1. cyclo[C(CHC)CHCHCHCH]* → CHCHCHCHCCHC* on Ru(10-11): RPBE//rev-vdW-DF2 activation energy from the adsorbed reactant 0.91 eV
2. Ga1 In1 O4 Zn1 (space group No. 10), tin atom occupying a gallium lattice site adjacent to fluorine in an interstitial position, Ga and Zn ordered in rows, charge +1, spin 1/2, about Cs symmetry, nucleus: Ga with 4 O at 1.81 to 1.86 Å, 1.81 Å from the atom with the most spin: HSE06 hybrid DFT (remark: the isotropic part lacks core polarization) ⁶⁹Ga isotropic hyperfine coupling -76.0 MHz, ⁶⁹Ga anisotropic hyperfine parameter b (A∥ = a + 2b) 1.29 MHz
3. pristine Mo(110), ordered monolayer of the alcohol C12H26O (R-OH → RO* + ½ H2, R = dodecyl), 4.09 molecules/nm², 2 per cell: BEEF-vdW on rev-vdW-DF2 geometries (remark: not checked against measurements) grafting energy per molecule from the vapour onto the ungrafted surface (favourable when negative) -2.15 eV, bare-surface work function Φ_0 4.80 eV
4. H loss from SiH2Cl* to give SiHCl* and H* on Si-terminated C49-TiSi2(021) (a axis shortest, b axis longest): optB88-vdW//rev-vdW-DF2 (remark: not checked against measurements) reaction energy relative to isolated adsorbed species, without coadsorbate interactions -0.11 eV
5. gas-phase dissociation AlMe2(iPr)⁻ → AlMe2 + iPr⁻: ωB97M-V//ωB97X-D3(BJ) (remark: not checked against measurements; the ion is at best metastable) energy of dissociation at 0 K 3.36 eV
6. cleavage of hydrogen from surface-bound SiH2CH2CHCH2, with SiHCH2CHCH2 and H both staying adsorbed, on CoSi2(111) terminated by silicon: rev-vdW-DF2 (remark: not checked against measurements) reaction energy relative to isolated adsorbed species, without coadsorbate interactions -0.22 eV
7. free-standing ZrO2 slab (parent phase: polar orthorhombic Pca21, orientation: (001), cation layers: 6), polar direction [001], 1×2 periodicity, 2 each of OH⁻/H⁺ adsorbed on the positive/negative surface, 1 Zr-site Sr and 1 V_O, all per 53 Å² cell, dopants in the film's center: r2SCAN+rVV10 (remark: not checked against measurements) ECN_av(Sr) 6.0, average bond length around strontium 2.408 Å, mean Sr Bader charge 1.59 e, separation of the closest Sr–V_O pair 3.13 Å, change in bond vectors far from the dopant atoms (mean) 0.14 Å
8. Mo native oxide, modeled as a-MoO3 with 4.1 OH/nm², reaction O-H* + HfCl4 → O-HfCl3* + HCl at a full inhibitor layer of aniline (bound by aniline + OH* → C6H6N* + H2O; 2.7 per nm²), less one molecule per cell,, 1.46 nm² supercell, gas pressure 10 Pa: transition-state theory on rev-vdW-DF2//r2SCAN+rVV10 (remark: not checked against measurements; a structure isn't fully relaxed; from a constrained structure, not a true saddle; one patch of a glass that a learned potential made; with estimated vibrations) common logarithm of the net per-site reaction rate in s⁻¹ at 150 °C, competition from other reactions ignored 4.2, common logarithm of the net per-site reaction rate in s⁻¹ at 250 °C, competition from other reactions ignored 4.1, common logarithm of the net per-site reaction rate in s⁻¹ at 350 °C, competition from other reactions ignored 4.0
9. Cu(CH3N(CH3)CH2C(CH3)O)(dmap) adsorbed on Al-terminated θ-CuAl2(001), dmap: 1-dimethylamino-2-propoxide: r2SCAN+rVV10//rev-vdW-DF2 (remark: the same calculation in rev-vdW-DF2 missed its lab check; a bond is so stretched that an adsorbate may be little more than its pieces; some starts fell apart, so it may be short-lived) formation energy E_f with respect to solid copper and gaseous CH4, H2O, NH3 and H2 7.00 eV
10. acetic acid adsorbed on bare β-Ga2O3(010), undissociated, 0.73 molecules/nm²: rev-vdW-DF2//r2SCAN+rVV10 (remark: the surface is metastable, as it has a lower form; at best metastable, as a reacted form is lower in r2SCAN+rVV10; a bond of the surface opens) ΔE_ads (negative means binding) -1.83 eV
11. Si0.5Ge0.5(001)/SiO2 heterostructure with the Si0.5Ge0.5 epitaxially strained to Si, interstitial H (charge -1; 4.5 Å into the amorphous SiO2 from the interface; nearest its centre are H at 0.0 Å, Si at 1.5 Å and O at 2.3 Å) in a stack: PBEsol on HSE06 geometries (remark: atoms' shifts narrowly missed their lab check; one small model of the interface; the alloy is an ordered stand-in) defect-induced Si 2p core-level binding-energy shift without final-state effects, for an individual atom 3.7 Å from the defect centre -0.38 eV, defect-induced Si 2p core-level binding-energy shift without final-state effects, for an individual atom 3.8 Å from the defect centre -0.51 eV
12. amorphous SiO2 after drying, with exposed, strained Si and a free OH coverage of 1.4 per nm², reaction O-H* + PH3 → O-PH2* + H2, supercell area of 1.45 nm²: ωB97M-V//r2SCAN+rVV10 (remark: not checked against measurements; one patch of a glass that a learned potential made; other bonds change too; the slab has a lower form) reaction energy with the products still adsorbed, referenced to the separated reactants 0.08 eV, E(separated products) − E(separated reactants) 0.11 eV, desorption energy E_des of the gas-phase product 0.03 eV
13. amorphous In-Ga-Zn oxide (In:Ga:Zn = 4:2:3), Ga atom (bonded to 4 O at 1.83 to 1.88 Å), defect-free, quenched sample 2: HSE06 on r2SCAN geometries (remark: such values missed their lab check; a learned potential made the glass) ⁷¹Ga quadrupolar coupling constant C_Q 6.5 MHz
14. amorphous In-Ga-Zn-O (In:Ga:Zn = 5:1:6), O atom (bonded to 1 In and 3 Zn; 2.90 Å from the defect) at an O vacancy holding one H (charge -1; as H on metal; the missing O was bonded to 1 In and 3 Zn; nearest metals Zn at 1.6 Å, Zn at 1.8 Å, In at 2.0 Å, Zn at 2.2 Å and Zn at 3.1 Å): r2SCAN meta-GGA (remark: such values missed their lab check; a learned potential made the glass; it may ionize in a larger cell; metals trap two of the electrons, and in HSE06 such forms are almost never as stable as charge +1) ¹⁷O C_Q -2.78 MHz, asymmetry parameter of the nuclear quadrupole interaction 0.43
15. amorphous Si3N4 with 4.3 NH2 and 4.3 NH per 100 Å² of surface, reaction N-H* + Hf(MeCp)2Me2 → N-Hf(MeCp)2Me* + CH4 (Hf(MeCp)2Me2 = dimethylbis(methylcyclopentadienyl)hafnium) at a full inhibitor layer of acetic acid (bound by AcOH + NH2* → C2H3O2* + NH3; 4.3 per nm²), supercell area of 1.16 nm²: r2SCAN+rVV10 (remark: one patch of a glass that a learned potential made; the slab has a lower form) Bader partial charge on the reacting N atom in the transition-state structure -2.16 e, Bader partial charge on the reacting H atom in the transition-state structure 0.30 e, Bader partial charge on the reacting Hf atom in the transition-state structure 2.19 e, Bader partial charge on the reacting C atom in the transition-state structure -0.42 e
16. O diffusion into the Ni/Si-terminated NiSi(111) surface, axes b < a < c, the most weakly bound atom of an adsorbed layer of 5.2 O atoms/nm² (4 per cell), with the others left on the surface, from its most stable site up to 2.15 Å deep to that 2.15 to 4.3 Å deep: rev-vdW-DF2 (remark: not checked against measurements; the layer reconstructs the surface, and other reconstructions may be lower; a lower route may have been missed) effective barrier for the overall process, ZPE not included 1.83 eV, zero-point energy correction to the barrier -0.04 eV, attempt frequency at 300 °C 1.3e+13 s⁻¹